MnSeO4 (space group Cmcm)
functional: DFT-LDA
remark: doubtful
electron effective mass: 0.94 mₑ

ZrPd5Ag2 (space group I4/mmm), neutral antisite Ag on the Zr sublattice, 32 atoms per supercell
functional: GGA-PBEsol
DOS within ~0.4 eV of E_F: 0.534 states/eV per atom